First-principles data

cristobalite-like GeSe2 [I-42d], Pt on Ge's site; DD-RSH-CAM; minimum Pt–Se interatomic distance in charge state +1 2.35 angstrom; Pt off-site displacement, q = +1 0.23 angstrom; minimum Pt–Se interatomic distance in charge state 0 2.37 angstrom; Pt off-site displacement, q = 0 0.40 angstrom; minimum Pt–Se interatomic distance in charge state -1 2.42 angstrom; Pt off-site displacement, q = -1 0.28 angstrom
cubic ordered Mg₀.₁₂₅Zn₀.₈₇₅Se [F-43m], Zn-site Pt (Pt_Zn), ordered alloy, Wyckoff position 4b, coordinated by 4 Se at an average distance of 2.47 Å; DFT (r2SCAN); minimum Pt–Se interatomic distance in charge state 0 2.52 angstrom; Pt off-site displacement, q = 0 0.17 angstrom; minimum Pt–Se interatomic distance in charge state -1 2.50 angstrom; Pt off-site displacement, q = -1 0.14 angstrom; minimum Pt–Se interatomic distance in charge state -2 2.49 angstrom; Pt off-site displacement, q = -2 0.74 angstrom